* α-cristobalite SiO2(101) with 4.9 single silanols per nm², surface O atom (bonded to H and Si, and to Al of the adsorbate; 0.1 Å below the adsorbate-free surface's top heavy atom) beside reacted AlCl (turned into AlClHO (with OH from the slab, on O and Si)), coverage 0.61 per nm²: r²SCAN+rVV10 (remark: other products may be lower) bond length O-H 0.98 Å, bond length O-Si 1.70 Å, bond length O-Al (to the adsorbate) 1.99 Å